First-principles data

Mn<sub>5</sub>Al<sub>8</sub> in C2/m, No. 12, (40-1) surface plane
functional: DFT (r2SCAN)
F adsorption energy (r2SCAN): -2.17 eV